Calculated properties

formula	symmetry	case	functional	calculated smallest direct gap [eV]
InGaB2N4	I-42m, no. 121	+1.6% [001] uniaxial strain	r2SCAN	2.218